Simulation summary

Formula, Space group, Case, Functional, Result
bcc iron, "Im-3m, No. 229", "tantalum on a lattice site (Ta_Fe), 6.25% Ta", PBEsol, density of states within about 0.4 eV of the Fermi level 0.833 states/eV per atom; spin polarisation near the Fermi level 23.35 %; net spin moment of the cell 30.95 μB; largest spin moment on one atom 2.340 μB
Ba2SrUO6, "R-3, No. 148", "neutral vacancy on the barium sublattice (V_Ba), 30-atom cell, from the pure elements", PBEsol, formation energy 8.20 eV